Ca₂MgZn₉ in R3̄m, no. 166 was studied in DFT (r2SCAN), where its colour CIELAB (L*) equals 89, its colour CIELAB (a*) equals -2, its colour CIELAB (b*) equals 3 and its colour CIELAB (C*) equals 3.
Y2PtAu3Al4 in P-4m2 was studied in DFT (r2SCAN), where its colour CIELAB (L*) equals 78, its colour CIELAB (a*) equals 5, its colour CIELAB (b*) equals 10 and its colour CIELAB (C*) equals 11.
Ca₅Au₄Bi in P4/mmm, no. 123 was studied in DFT (r2SCAN), where its colour CIELAB (L*) equals 83, its colour CIELAB (a*) equals 3, its colour CIELAB (b*) equals 23 and its colour CIELAB (C*) equals 23.
Within DFT (r2SCAN), CrMnRu in Imma, no. 74 is found to have a colour CIELAB (L*) of 84, a colour CIELAB (a*) of 2, a colour CIELAB (b*) of 1 and a colour CIELAB (C*) of 2.
AlHf4S8 in F-43m was studied in DFT (r2SCAN), where its colour CIELAB (L*) equals 47, its colour CIELAB (a*) equals 1, its colour CIELAB (b*) equals -15 and its colour CIELAB (C*) equals 15.
V₂Mn₂Fe₂GeSi in P4̄m2, no. 115 was studied in DFT (r2SCAN), where its colour CIELAB (L*) equals 84, its colour CIELAB (a*) equals 2, its colour CIELAB (b*) equals -2 and its colour CIELAB (C*) equals 3.
Within DFT (r2SCAN), TiFeCoGe in F-43m is found to have a colour CIELAB (L*) of 75, a colour CIELAB (a*) of 0.00, a colour CIELAB (b*) of -3 and a colour CIELAB (C*) of 3.
Within DFT (r2SCAN), La₂Rh₃Pt in R3̄m, no. 166 is found to have a colour CIELAB (L*) of 81, a colour CIELAB (a*) of 4, a colour CIELAB (b*) of 7 and a colour CIELAB (C*) of 7.